According to DFT-r2SCAN, Cu2PaF8 (space group I-42m) has a volume of 12.8 Å³/atom.
According to r2SCAN+rVV10, KNaAgCl3 (space group P21/m) has a volume of 25.1 Å³/atom.
According to DFT-r2SCAN, ordered V3Sn0.5Ge0.5 (space group No. 200) has a density of 7.26 g/cm³.
At the DFT-r2SCAN level, CoU2S5 (space group No. 15) shows a formation energy of -1.47 eV/atom.
According to r2SCAN+rVV10, BaSrZnAl (space group R3m) has a colour CIELAB (L*) of 80, a colour CIELAB (a*) of -3, a colour CIELAB (b*) of 14 and a colour CIELAB (C*) of 15.
At the DFT-r2SCAN level, La2NiIrZn4 (space group No. 38) shows an interband ε2 (0.5 eV) of 57, an interband ε2 (0.75 eV) of 35, an interband ε2 (1 eV) of 30, an interband ε2 (1.25 eV) of 24, an interband ε2 (1.5 eV) of 24 and an interband ε2 (2 eV) of 19.
At the DFT-r2SCAN level, YPd4AuAl2 (space group I4/mmm) shows a colour CIELAB (L*) of 77, a colour CIELAB (a*) of -2, a colour CIELAB (b*) of -1 and a colour CIELAB (C*) of 2.
According to DFT-r2SCAN, CaY (space group No. 164) has an interband ε2 (0.5 eV) of 35, an interband ε2 (0.75 eV) of 27, an interband ε2 (1 eV) of 26, an interband ε2 (1.25 eV) of 26, an interband ε2 (1.5 eV) of 22 and an interband ε2 (2 eV) of 15.
According to DFT-r2SCAN, Mn2NiZn (space group No. 99) has an absorption of a small sphere in water (400 to 700 nm) of 11 μm²/μm³ and an absorption of a small sphere in water (700 to 1350 nm) of 5.7 μm²/μm³.
According to DFT-r2SCAN, TaRh8 (space group No. 139) has an interband ε2 (3 eV) of 27 and an interband ε2 (5 eV) of 6.1.
At the r2SCAN+rVV10 level, Ba2La3Se6 (space group C2/m) shows a permittivity at 633 nm (ε1) of 4.3 and a permittivity at 633 nm (ε2) of 0.79.
According to DFT-r2SCAN, AgMgPO4 (space group No. 2) has a volume of 11.6 Å³/atom.